| Crystal | Symmetry | Case | Functional | Calculated E$_g$^G₀W₀ [eV] | measured |
|---|---|---|---|---|---|
| La1 Na1 O12 Si2 Te2 | P312, trigonal | - | G0W0@r2SCAN | 6.50 | - |
| KNaAl2Te2S2 | C2/c | - | G0W0@r2SCAN | 4.25 | - |
| matlockite-type PbIF | - | against: water | G0W0@r2SCAN | 3.43 | - |
| CaAlSiN3 | Cc | - | G0W0@r2SCAN | 5.63 | CaAlSiN3 (orthorhombic, Cmc21): band gap 4.91 eV |
| Bi3 Li2 Rb1 Se6 | C2/m, monoclinic | - | G0W0@r2SCAN | 1.95 | - |
| RbTaNb2O8 | P1 | - | G0W0@r2SCAN | 4.01 | - |
| Ba3 H1 N2 O2 P1 | C2/c, monoclinic | - | G0W0@r2SCAN | 4.26 | - |
| In1 Mo1 Nb1 O7 | Pca2$_1$, orthorhombic | - | G0W0@r2SCAN | 4.09 | - |
| InClF2 | C2221 | - | G0W0@r2SCAN | 5.72 | - |
| Be1 Po1 | P6$_3$mc, hexagonal | - | G0W0@r2SCAN | 2.77 | - |
| K2 O2 Sr1 | Pbcn, orthorhombic | - | G0W0@r2SCAN | 3.96 | - |
| Al1 Ba12 Ga3 O24 Te2 | Amm2, orthorhombic | - | G0W0@r2SCAN | 4.53 | - |
| Al1 Cs2 Ga1 Te4 | I$\bar{4}$2m, tetragonal | - | G0W0@r2SCAN | 2.74 | - |
| Lu5Bi3S12 | C2 | - | G0W0@r2SCAN | 3.34 | - |
| Ba3Sr(O2)4 | C2/m | - | G0W0@r2SCAN | 4.94 | - |
| Cl2 Nb1 S2 | C2/m, monoclinic | - | G0W0@r2SCAN | 2.73 | band gap 1.89 eV (single crystal, 298 K, indirect, optical absorption) |
| Al4 F24 In1 K4 Na4 Tl3 | P$\bar{4}$3m, cubic | - | G0W0@r2SCAN | 7.73 | - |
| Cs3 F5 Sn1 | Ibam, orthorhombic | - | G0W0@r2SCAN | 4.73 | - |
| Hf1 La6 O12 Pb1 | R$\bar{3}$, rhombohedral | - | G0W0@r2SCAN | 4.70 | - |
| Ba4 Be3 N2 O6 Si1 | C2, monoclinic | - | G0W0@r2SCAN | 4.89 | - |
| Pb2TiO6 | Pbcn | - | G0W0@r2SCAN | 1.98 | - |
| K1 Li2 O2 Rb1 | C2/m, monoclinic | - | G0W0@r2SCAN | 5.09 | - |
| Cd1 Na1 O12 P3 Tl2 | C2/c, monoclinic | - | G0W0@r2SCAN | 4.18 | - |
| Na2 O8 Sr7 | P$\bar{3}$m1, trigonal | - | G0W0@r2SCAN | 5.19 | - |